Computed values

hafnium oxide (Pca2₁), N–Ta complex (N_O–Ta_Hf), +1 charge state, spin-1/2, at the O site with 3 Hf neighbors at an average distance of 2.10 Å, near-C1 symmetry by HSE06 (remark: the electron may be partly the host's own) -> spin population summed over all Hf atoms -0.01 electrons, spin population summed over all N atoms 0.83 electrons, spin population summed over all O atoms 0.19 electrons, spin population summed over all Ta atoms -0.01 electrons